First-principles data

Formula, Symmetry, Case, Functional, Result
TiNbN2, P4/mmm, +1.6% biaxial strain in the (001) plane, HSE06, DOS near EF (about ±0.2 eV) 0.344 states/eV per atom; Fermi velocity averaged over the Fermi surface 10.61 10⁵ m/s; direction-averaged in-plane stress σip (positive for tension) 11.00 GPa
Pd2W3, No. 139, -, HSE06, DOS near EF (about ±0.2 eV) 0.578 states/eV per atom